{"compound": "Al3YO6", "system": "(100) thin film, ~10 Å thick, indexed on the ordered crystal's axes, outermost Al replaced by Lu", "method": "hybrid DFT (HSE06)", "ionization potential [eV]": 2.5}
{"compound": "HNiOCl", "space_group": "R3m", "system": "(010) surface, 8.1 Å film", "method": "hybrid DFT (HSE06)", "ionization potential [eV]": 7.5}
{"compound": "AuGaSe2", "space_group": "P42/m", "system": "(101) surface, 4.4 Å film", "method": "hybrid DFT (HSE06)", "ionization potential [eV]": 6.1}
{"compound": "Ge3N4 (germanium(IV) nitride)", "system": "(0001) thin film, ca. 8 Å thick, outermost nitrogen exchanged for arsenic", "method": "DFT (r2SCAN)", "ionization potential [eV]": 5.8}
{"compound": "Sn3GeS4Se4", "space_group": "Pm", "system": "two-dimensional (2D) nanosheet, number of layers: 1", "method": "HSEsol", "ionization potential [eV]": 6.5}
{"compound": "(11-20)-oriented Ba2PI surface", "space_group": "R-3m", "system": "9.4 Å thick", "method": "DFT (r2SCAN)", "ionization potential [eV]": 3.1}
{"compound": "SnPtSe", "system": "(100) thin film, ca. 9 Å thick, outermost tin exchanged for silicon", "method": "HISS", "ionization potential [eV]": 5.3}
{"compound": "BeH2 (beryllium hydride)", "space_group": "I-42d", "system": "(110) surface plane, 11.1 Å thick", "method": "PBEsol+D3", "ionization potential [eV]": 7.3}
{"compound": "ThOPo", "space_group": "P4/nmm", "system": "two-dimensional (2D) nanosheet, 2-layer stack", "method": "r2SCAN+rVV10", "ionization potential [eV]": 5.3}
{"compound": "Al2InNAs2", "system": "(11-20) thin film, ~8 Å thick, indexed on the ordered crystal's axes, outermost As replaced by Sb", "method": "DFT (r2SCAN)", "ionization potential [eV]": 5.4}
{"compound": "K2Ti2O5 (potassium dititanate)", "space_group": "C2/m", "system": "(010) surface plane, 5.7 Å thick", "method": "r2SCAN+D3(BJ)-ATM", "ionization potential [eV]": 5.6}
{"compound": "K2CdGeSe4", "system": "(100) film, about 8 Å thick (on the ordered crystal's own axes)", "method": "DFT (r2SCAN)", "ionization potential [eV]": 5.7}
{"compound": "CdCa2I6", "space_group": "C2/m", "system": "two-dimensional (2D) nanosheet, 2-layer stack", "method": "TASK", "ionization potential [eV]": 7.1}
{"compound": "USbAsO6", "space_group": "Cm", "system": "sheet, 1 layer", "method": "rVV10", "remark": "doubtful", "ionization potential [eV]": 6.4}
{"compound": "(010)-oriented TiSi3C4 surface", "space_group": "Cm", "system": "4.7 Å thick", "method": "r2SCAN+D3(BJ)-ATM", "ionization potential [eV]": 4.8}
{"compound": "AgZnAsO4", "space_group": "I-4", "system": "(100) surface, 7.5 Å film", "method": "HISS+SOC", "ionization potential [eV]": 8.3}
{"compound": "(100)-oriented Ca2RbCl5 surface", "space_group": "Immm", "system": "6.3 Å thick", "method": "BLYP+D3(BJ)", "ionization potential [eV]": 5.9}
{"compound": "(010)-oriented Al3BNP3 surface", "space_group": "Cm", "system": "3.5 Å thick", "method": "DFT (r2SCAN)", "ionization potential [eV]": 6.0}
{"compound": "(10-10)-oriented FeMg2BaH8 surface", "space_group": "P-3m1", "system": "7.8 Å thick", "method": "DFT (LDA)", "ionization potential [eV]": 4.1}
{"compound": "Fr3OI", "space_group": "P63/mmc", "system": "(10-10) surface, 7.0 Å film", "method": "TM", "ionization potential [eV]": 3.1}
{"compound": "Ga2InTeSe2", "space_group": "Cm", "system": "two-dimensional (2D) nanosheet, 2-layer stack", "method": "HSE06+D3(BJ)", "remark": "doubtful", "ionization potential [eV]": 5.5}
{"compound": "(11-20)-oriented Al2Ga2BAs5 surface", "space_group": "R3m", "system": "5.8 Å thick", "method": "hybrid DFT (HSE06)", "ionization potential [eV]": 5.1}
{"compound": "(001)-oriented orthorhombic antiperovskite Ba3SiO surface", "system": "3.7 Å thick", "method": "HISS", "ionization potential [eV]": 2.2}
{"compound": "MnS2 (manganese disulfide)", "system": "two-dimensional (2D) nanosheet", "method": "DFT-PBEsol", "ionization potential [eV]": 5.7}
{"compound": "(100)-oriented Ga6PAs5 surface", "space_group": "C2", "system": "6.0 Å thick", "method": "HSE12", "ionization potential [eV]": 5.7}
{"compound": "(110)-oriented AuRbC2 surface", "space_group": "P4/mmm", "system": "9.5 Å thick", "method": "DFT (LDA)", "ionization potential [eV]": 4.9}
{"compound": "(010)-oriented Pb3SSe2 surface", "space_group": "P21/m", "system": "8.5 Å thick", "method": "optPBE-vdW", "ionization potential [eV]": 4.9}
{"compound": "PbIn2F4", "space_group": "I4/mmm", "system": "two-dimensional (2D) nanosheet, 4-layer stack", "method": "r2SCAN+rVV10", "ionization potential [eV]": 4.8}
{"compound": "(010)-oriented CaP4 surface", "space_group": "P21/c", "system": "12.9 Å thick", "method": "r2SCAN+D3(BJ)-ATM", "ionization potential [eV]": 4.5}
{"compound": "SnHf4S10", "space_group": "C2/m", "system": "two-dimensional (2D) nanosheet, number of layers: 1", "method": "HSE06+D3", "ionization potential [eV]": 7.1}
{"compound": "MgHfO3 (magnesium hafnate)", "space_group": "R-3", "system": "(10-11) surface plane, 4.4 Å thick", "method": "HSEsol", "ionization potential [eV]": 6.6}
{"compound": "MoWS3Se", "space_group": "Pmn21", "system": "two-dimensional (2D) nanosheet, number of layers: 1", "method": "HSE06+D3", "remark": "doubtful", "ionization potential [eV]": 6.3}